First-principles data

| crystal | symmetry | case | theory | d_min(O-Nb) [Å] | distance from O to the nearest ideal C lattice site (vacant) [Å] |
|---|---|---|---|---|---|
| cubic columbium carbide (NbC) | Fm-3m, #225 | O bound to the C vacancy, O coordinated by 6 Nb | r2SCAN | 2.39 | 0.00 |